First-principles data

According to DD-RSH-CAM, a Co_Si center in zinc-blende Ge0.5Si0.5 (remark: may be too deep; less sure for a partly filled d or f shell; this method missed its lab check) has a (0/-1) thermodynamic transition level above the valence band edge of 0.33 eV and a (0/-1) thermodynamic transition level below the conduction band edge of 0.68 eV.

At the hybrid DFT (HSE06) level, S vacancy filled by NH3 in a freestanding 2H-MoS2 monolayer (remark: the same atoms are lower as another defect; such values missed their lab check) shows a (+1/0) thermodynamic transition level above the valence band edge of 0.40 eV, a (+1/0) thermodynamic transition level below the conduction band edge of 1.82 eV, a (+1/0) charge transition level relative to the vacuum level of -5.97 eV, a (0/-1) thermodynamic transition level above the valence band edge of 1.93 eV, a (0/-1) thermodynamic transition level below the conduction band edge of 0.29 eV and a (0/-1) charge transition level relative to the vacuum level of -4.44 eV.

At the HSE06 + a hydrogenic model with r²SCAN's band mass level, a Cu_i center in rutile SnO2 [P4_2/mnm] (remark: a lower state may be missing; less sure for a partly filled d or f shell; the host's gap may be too narrow; this method missed its lab check) shows a (+1/0) thermodynamic transition level above the valence band edge of 2.84 eV and a (+1/0) thermodynamic transition level below the conduction band edge of 0.03 eV.

According to r²SCAN with HSE06 band edges, a Ru_Ta center in ferroelectric LiTaO3 (remark: less sure for a partly filled d or f shell; the host's gap is unsure) has a (0/-1) thermodynamic transition level above the valence band edge of 3.10 eV, a (0/-1) thermodynamic transition level below the conduction band edge of 2.34 eV, a (-1/-2) thermodynamic transition level above the valence band edge of 3.63 eV, a (-1/-2) thermodynamic transition level below the conduction band edge of 1.81 eV, a (-2/-3) thermodynamic transition level above the valence band edge of 4.23 eV and a (-2/-3) thermodynamic transition level below the conduction band edge of 1.21 eV.